{"compound": "CaV3O8", "space_group": "C2/m, monoclinic", "system": "(110) surface plane, 14.0 Å slab", "method": "vdW-DF2", "computed band gap [eV]": 0.19}
{"compound": "YZr3Al8", "space_group": "P3m1, trigonal", "system": "neutral Zr-on-Al antisite defect (site 1 of 4), supercell size: 36 atoms", "method": "r2SCAN+SOC", "density of states within about 0.4 eV of the Fermi level [states/eV per atom]": 0.451}
{"compound": "Sc4C2SSe", "space_group": "P-6m2, hexagonal", "system": "(11-20) surface plane, 8.6 Å slab", "method": "hybrid DFT (HSE06)", "computed smallest direct gap [eV]": 1.062}
{"compound": "Ti5In4Ga", "space_group": "P4/mmm", "method": "vdW-DF3-opt2", "remark": "doubtful: it includes the strain energy of another functional's geometry", "formation energy [eV/atom]": -0.24}